{"formula": "rhombohedral B₂BaO₆Pb", "sg": "R3̄, #148", "xc": "HSE", "remark": "or more", "minimum vertical separation between the two lowest conduction bands near the CBM (HSE06) [eV]": 3}
{"formula": "monoclinic FeMg₄O₅", "sg": "C2/m, #12", "xc": "r2SCAN+U", "average volume per atom [A^3/atom]": 9.5}
{"formula": "rhombohedral Ag₃Mg₄Zn", "sg": "R3̄m, #166", "xc": "r²SCAN", "calculated band gap [eV]": 0.00}
{"formula": "α-bismuth tetratitanate", "xc": "derived from a search for surface states (r2SCAN)", "semi-local surface gap normalised to the bulk value, Eg,surf/Eg,bulk [%]": 96}